DFT results

body-centered cubic Hg was studied in r2SCAN meta-GGA, where its imaginary part of the interband dielectric function at 0.5 eV equals 0.00, its imaginary part of the interband dielectric function at 0.75 eV equals 0.00, its imaginary part of the interband dielectric function at 1 eV equals 0.00, its imaginary part of the interband dielectric function at 1.25 eV equals 0.12, its imaginary part of the interband dielectric function at 1.5 eV equals 9.7 and its imaginary part of the interband dielectric function at 2 eV equals 28.
Au6Zn8Ge (R-3) was studied in r2SCAN meta-GGA, where its imaginary part of the interband dielectric function at 3 eV equals 12 and its imaginary part of the interband dielectric function at 5 eV equals 4.4.
Within r2SCAN meta-GGA, Mg5In6 (P-1) is found to have an imaginary part of the interband dielectric function at 3 eV of 9.6 and an imaginary part of the interband dielectric function at 5 eV of 1.6.
LiNbPt6 (P4/mmm) was studied in r2SCAN meta-GGA, where its imaginary part of the interband dielectric function at 0.5 eV equals 23, its imaginary part of the interband dielectric function at 0.75 eV equals 32, its imaginary part of the interband dielectric function at 1 eV equals 41, its imaginary part of the interband dielectric function at 1.25 eV equals 55, its imaginary part of the interband dielectric function at 1.5 eV equals 44 and its imaginary part of the interband dielectric function at 2 eV equals 35.
Within r2SCAN meta-GGA, HfZrC2 (R-3m) is found to have an imaginary part of the interband dielectric function at 3 eV of 10 and an imaginary part of the interband dielectric function at 5 eV of 10.
TmZn3 (Pnma) was studied in r2SCAN meta-GGA, where its imaginary part of the interband dielectric function at 3 eV equals 15 and its imaginary part of the interband dielectric function at 5 eV equals 6.8.
SrPt3Ge (I4mm) was studied in r2SCAN meta-GGA, where its imaginary part of the interband dielectric function at 3 eV equals 11 and its imaginary part of the interband dielectric function at 5 eV equals 5.8.
Within r2SCAN meta-GGA, MgHf12In3 (P4/mmm) is found to have an imaginary part of the interband dielectric function at 0.5 eV of 64, an imaginary part of the interband dielectric function at 0.75 eV of 57, an imaginary part of the interband dielectric function at 1 eV of 57, an imaginary part of the interband dielectric function at 1.25 eV of 43, an imaginary part of the interband dielectric function at 1.5 eV of 31 and an imaginary part of the interband dielectric function at 2 eV of 23.